{"formula": "Rb3K3Te4Se2", "sg": "P-62m", "xc": "r²SCAN+rVV10", "V_zz(Rb) [×10²¹ V/m²]": 0.72, "EFG asymmetry parameter η at the Rb site": 0.57, "absolute value of eQV_zz/h at the rubidium nucleus [MHz]": 2.33, "max. NQR freq. (Rb) [MHz]": 1.23, "V_zz(K) [×10²¹ V/m²]": -0.33, "EFG asymmetry parameter η at the K site": 0.22}
{"formula": "baghdadite (Ca₃ZrSi₂O₉)", "xc": "DFT (r2SCAN)", "V_zz(Zr) [×10²¹ V/m²]": 11.3, "EFG asymmetry parameter η at the Zr site": 0.53, "absolute value of eQV_zz/h at the zirconium nucleus [MHz]": 48.2, "max. NQR freq. (Zr) [MHz]": 13.8}